Computed values

compound  system  functional  remark  result
rock-salt MgO  O vacancy (VO), charge +1, spin 1/2, about Oh symmetry, nucleus: O with 6 Mg at 2.08 to 2.14 Å, 2.08 Å from the atom with the most spin, mean of 12 alike  HSE06  -  isotropic ¹⁷O hyperfine coupling a -13.9 MHz; axial ¹⁷O hyperfine coupling b (A∥ = a + 2b) -2.90 MHz; quadrupole coupling eQVzz/h of ¹⁷O -0.57 MHz; field-gradient asymmetry η 0.80; net spin on the atom (in its Voronoi cell) 0.019 electrons; net s spin on the atom (in its PAW sphere) 0.002 electrons
O-site F dopant in low-density a-InGaZnO4 (5.53 g/cc)  site mean  r2SCAN  a learned potential made the glass; not checked against measurements  reaction energy of filling the O vacancy (negative if favourable) (from ½F2, charge 0 when empty and +1 when filled, Fermi level at the conduction band minimum) -4.67 eV; reaction energy of filling the O vacancy (negative if favourable) (from ½F2, charge +2 when empty and +1 when filled, Fermi level at the conduction band minimum) -4.53 eV
benzaldehyde adsorbed on TiN(111), with a full layer of O in the places of the next N, and H on one O in three  molecular adsorption, coverage 1.08 nm⁻²  r2SCAN+rVV10  an idealized termination; a bond of the surface opens  shortest bond from adsorbate C to surface Ti 2.06 Å; shortest bond from adsorbate O to surface Ti 1.87 Å; largest change in C-O bond length on adsorption 0.172 Å; largest change in C-H bond length on adsorption -0.019 Å
free-standing (110) slab of polar orthorhombic (Pca21) ZrO2 with 8 cation layers  c-axis polarization, 4 H2O added to each side of the slab, in-plane cell area 37 Å²  r2SCAN on r2SCAN+rVV10 geometries  not checked against measurements; some molecules are loosely bound and turn easily; sensitive to the arrangement of H  magnitude of the difference between its faces' vacuum levels 0.00 eV
single W atom on a freestanding 1L graphene sheet with no defects  -  rev-vdW-DF2 on r2SCAN+rVV10 geometries  the same calculation in r2SCAN+rVV10 missed its lab check  binding energy (at its deepest site, against the free atom, positive if bound) 0.68 eV; energy relative to the free atom (at the transition state for passing through) 4.34 eV
amorphous HfO2 with 6.7 OH per 100 Å² of surface  (cyclopentadienyl)tris(dimethylamido)hafnium adsorbed, 1.19 nm² supercell  transition-state theory on HSE06-D3(BJ)//r2SCAN+rVV10  not checked against measurements; includes a rearrangement of the surface; one patch of a glass that a learned potential made  Arrhenius activation energy of molecular desorption (250 °C) 1.69 eV; log10 of the rate constant of molecular desorption in s⁻¹ (150 °C) 3.5; log10 of the rate constant of molecular desorption in s⁻¹ (250 °C) 7.3; log10 of the rate constant of molecular desorption in s⁻¹ (350 °C) 9.9; log10 of the rate constant of molecular desorption in s⁻¹ (450 °C) 11.8
amorphous In-Ga-Zn oxide (In:Ga:Zn = 5:1:6)  O atom (bonded to 4 In; 2.96 Å from the defect) at interstitial H (charge -1; as H on metal; nearest metals In at 2.1 Å, In at 2.2 Å, In at 2.2 Å, In at 2.9 Å and Zn at 2.9 Å)  HSE06 on r2SCAN geometries  such values missed their lab check; a learned potential made the glass; usually not the lowest form at this charge  quadrupole coupling C_Q of ¹⁷O 4.08 MHz
third transition state in the aqueous cleavage of the Ge-Ge bond of Ge(GeH3)(OH)2-GeH3 (a cluster model of germanium) by NH2O⁻  3 further explicit waters, etchant at 1 mol/L, associative path; at this point: H transfer  B3LYP-D4/C-PCM  -  Ge-Ge distance (bond to the leaving group) 4.114 Å; magnitude of the imaginary frequency 1384 cm-1
amorphous Si3N4 film surface with NH2 and NH site densities of 4.3 and 4.3 nm⁻², respectively  reaction Ru(tmm)(CO)3 → Ru(tmm)(CO)2* + CO (Ru(tmm)(CO)3 = tricarbonyl(trimethylenemethane)ruthenium) at a full inhibitor layer of acetic acid (bound by AcOH + NH2* → C2H3O2* + NH3; 4.3 per nm²), less one molecule per cell,, 1.16 nm² supercell  HSE06-D3(BJ)//r2SCAN+rVV10  not checked against measurements; its edge-sharing tetrahedra may be unusually reactive; one patch of a glass that a learned potential made; the slab has a lower form  transition-state energy (relative to the separated reactants) 1.12 eV; activation barrier (from the adsorbed state) 1.78 eV; shift of the transition-state energy by the inhibitor (inhibited less uninhibited surface, each at its best site) 0.28 eV; reaction energy (from the separated reactants to the adsorbed products) 0.58 eV; reaction energy (from the separated reactants to the separated products) 0.76 eV
macedonite (PbTiO3)  interstitial Cr (Cr_i)  r2SCAN with HSE06 band edges  a lower state may be missing; a further charge may be stable  lowest stable charge 0.00 e
the gas-phase reaction Si(nPr)4 → Si(nPr)3 + nPr  -  a collision-limit estimate on ωB97M(2)//PBE0-D3(BJ)  not checked against measurements  log10 of an upper bound on the high-pressure rate constant in s⁻¹ (200 °C) -20.5; log10 of an upper bound on the high-pressure rate constant in s⁻¹ (300 °C) -13.2; log10 of an upper bound on the high-pressure rate constant in s⁻¹ (400 °C) -8.1
R3m InGaZnO4 with 11.1% of the Ga atoms replaced by Sn (1.4×10²¹ cm⁻³)  crystalline, separate Ga and Zn layers, periodic dopants (q = 0), undoped r2SCAN cell, w/o SOC  TASK on r2SCAN geometries  the same calculation in HSE06 missed its lab check  theoretical change in the band gap on doping (between the host-like band edges) -0.228 eV
amorphous In-Zn oxide (In:Zn = 2:1)  O atom (bonded to 3 In; 2.70 Å from the defect) at an O vacancy holding one H (charge +1; as H on metal; the missing O was bonded to 4 In; nearest metals In at 2.1 Å, In at 2.2 Å, In at 2.6 Å, In at 3.0 Å and In at 3.5 Å)  HSE06 on r2SCAN geometries  such values missed their lab check; a learned potential made the glass  quadrupole coupling C_Q of ¹⁷O 4.58 MHz
Ta-doped Ru(10-10) (one substitutional dopant, site 3.0 Å below the surface)  -  rev-vdW-DF2  -  height of Ta above the clean surface's top atoms -2.98 Å; displacement of Ta from the lattice site 0.02 Å; distance from Ta to the nearest Ru 2.67 Å; Bader charge of Ta 1.26 e; largest displacement of a host atom 0.05 Å
missing oxygen atom in amorphous In-Ga-Zn oxide with In, Ga and Zn in the atomic ratio 1:2:1  -  DD-PBE0  a learned potential made the glass; not checked against measurements  standard deviation over samples of the transition level (+2/0, between each charge's most stable site) 0.19 eV
surface reaction SiClI* → SiI* + Cl* on the Si-terminated IrSi(011) surface (axes b < a < c)  -  RPBE//rev-vdW-DF2  not checked against measurements; an adsorbate has partly split  reaction energy (each species adsorbed separately) 0.05 eV
Si(001) surface with a 2×1 surface unit cell and H termination  reaction SnH4(g) + H* → SnH3* + H2(g) (exchange with a surface group; the molecule's Sn atom gives one of its own H atoms to the leaving group, and takes the surface's) at a surface Si atom, 2.36 nm² surface cell  HSE06-D3(BJ)//r2SCAN+rVV10  not checked against measurements  adsorption energy before reaction (negative if bound) -0.37 eV; reaction energy (from the separated reactants to the separated products) -0.62 eV; reaction energy (from the separated reactants to the adsorbed products, before desorption) -0.67 eV; desorption energy of the gaseous product 0.05 eV
electron-impact dissociative attachment of Si(O)HBr gas forming SiOBr and H⁻  -  PBE0-D3(BJ)//ωB97X-D3(BJ)  not checked against measurements  thermochemical threshold energy at 0 K 2.72 eV
amorphous In-Ga-Zn oxide (In:Ga:Zn = 1:1:4)  In atom (with a share of the trapped electrons; neighbours O at 2.08, 2.11 and 2.12 Å; nearest metal In at 2.76 Å; 3.77 Å from the defect) at interstitial H (charge -1; as a hydroxyl; nearest metals Zn at 2.4 Å, Zn at 2.4 Å, Ga at 3.1 Å, In at 3.4 Å and Ga at 3.4 Å)  LAK ΔSCF on r2SCAN geometries  not checked against measurements; a learned potential made the glass; metals trap two of the electrons, and in HSE06 such forms are almost never as stable as charge +1; without the cell's charged background, about 0.2 eV higher per unit of positive charge  core-level In 3d binding-energy shift (relative to its element's mean in the defect-free film) -0.41 eV
reaction Cu(P(CH3)3)(acac)(g) + 3 AlH3(N(CH3)3)(g) → CuAl2(s) + AlH2(acac)(g) + 3 N(CH3)3(g) + P(CH3)3(g) + 7/2 H2(g)  acac: acetylacetonate  ωB97M-V with measured sublimation enthalpies and rev-vdW-DF2's formation energy of the solid  this method missed its lab check  reaction enthalpy at 298 K -1.56 eV
aqueous cleavage of the B-N bond of B(OH)2-NHB(NH2)2 (a cluster model of boron nitride) by H3PO4  3 added explicit waters, c(etchant) = 1 mol/L, along the associative path  LC-ωPBE-D3(BJ)/SMD//B3LYP-D4  this method missed its lab check  Gibbs energy of the product complex relative to the separated reactants (25 °C) -29.2 kJ/mol
[PtCl3(OH)(H2O)2] in aqueous solution  octahedral, spin multiplicity 1  B3LYP-D4/C-PCM with no outer waters  -  highest harmonic wavenumber 3751 cm-1
wurtzite AlN alloyed with Mg and Ti at 8.33% and 8.33% of the cation sites, respectively  (0001) growth plane, +2% biaxial strain, one quasi-random Al40Mg4Ti4N48 simulation cell, free of domain walls  r2SCAN+rVV10  -  clamped-ion piezoelectric constant e33 -0.36 C/m²; internal-strain part of the piezoelectric constant e33 2.73 C/m²; clamped-ion elastic constant C33 398 GPa
zinc blende ZnO with Li on 8.33% of the cation sites and In on 8.33% of the cation sites  stress-free, one quasi-random Zn40Li4In4O48 cell  HSE06 on r2SCAN+rVV10 geometries  not checked against measurements  energy relative to the wurtzite phase 14.1 meV per formula unit